r²SCAN+rVV10 run on Pb3SnS4 (space group P2_1/m) finished: formation energy = -0.67 eV per atom
optB86b-vdW run on Ag2SnSe3 (space group Fdd2) (remark: doubtful: it includes the strain energy of another functional's geometry) finished: formation energy = -0.17 eV per atom
GGA-PBEsol run on Tl2MnSnBr6 (space group R-3) finished: formation energy = -0.87 eV per atom
r²SCAN run on strontium trisulfide (space group Aea2) finished: formation energy = -1.23 eV per atom